Computed values

Task: estimate the r2SCAN result for monoclinic CuPdVO6 (No. 11).
Answer: magnetic moment per atom 0.00 Bohr magnetons per atom

Task: estimate the r2SCAN result for CaYPd6B (F-43m).
Answer: magnetic moment per atom 0.00 Bohr magnetons per atom

Q: What does the study of adsorption in HSE06 (starting from r²SCAN's structures) give for rock-salt MnO(100) (No. 225)?
A: The HSE06 adsorption energy of CO is -0.12 eV, the HSE06 adsorption energy of H2O is -0.36 eV and the adsorption energy of CO relative to that of H2O at the HSE06 level is 0.25 eV.

Task: estimate the r2SCAN result for orthorhombic VRu2Ir(001) (No. 63).
Answer: electron work function 4.67 eV

Task: estimate the HSE06 result for triclinic (CPSF6)(C2PF6)(C2SF6)14 (No. 1).
Answer: calculated minimum direct band gap 2.02 eV

Q: What does r2SCAN give for orthorhombic CoPt(041) (No. 63)?
A: The electron work function is 4.97 eV.

Task: estimate the r2SCAN result for trigonal Hf2ZrOs4Ir2Al2Si(0001) (No. 164) (remark: may be polar).
Answer: surface energy σ 2.73 J m-2

Task: estimate the r2SCAN result for monoclinic Nd2Te3O12 (No. 15).
Answer: D_calc 5.98 g/cm3 and signed distance to the hull of all other phases (positive above) 97 meV per atom

Q: What does r2SCAN give for tetragonal V5Ni2Rh (No. 115)?
A: The formation energy from the elements is -0.26 eV/atom.

Q: What does r2SCAN give for orthorhombic SrCuN (No. 62)?
A: The D_calc is 5.15 g/cm3, the signed distance to the hull of all other phases (positive above) is -45 meV per atom and the cohesive energy per atom is 4.04 eV/atom.

Q: What does r²SCAN+rVV10 give for tetragonal Al4Sb3As(211) (No. 121)?
A: The surface energy σ is 0.88 J m-2.

Q: What does r²SCAN+rVV10 give for monoclinic LiHTeO4(100) (No. 7) (remark: may be polar)?
A: The surface energy σ is 0.62 J m-2.